Simulation summary

AM05 predicts that W₂SeTe₃ (P3m1, no. 156) has a calculated lowest direct band-gap energy E_dir of 0.834 eV.
PBE+D3(BJ) predicts that In₃GaSe₄ (P3m1, no. 156) ((0001) plane strained biaxially by -3%, remaining dimensions unchanged) has a calculated lowest direct band-gap energy E_dir of 0.784 eV.